Computed values

Crystal & Symmetry & System & Theory & Remark & Result \\
\hline
diamond (C) & - & gold at a substitutional site, 0 charge state, S = 3/2, nearly tetrahedral (Td) symmetry & hybrid DFT (HSE06) & - & net spin on all the Au atoms 0.64 electrons; net spin on all the C atoms 2.36 electrons \\
diamond cubic Si & Fd-3m & Au on Si's site next to Sn on Si's site, charge +1, spin 1, about C3v symmetry & hybrid DFT (HSE06) & the ground state is unsure & net spin on all the Au atoms 0.32 electrons; net spin on all the Si atoms 1.67 electrons; net spin on all the Sn atoms 0.01 electrons \\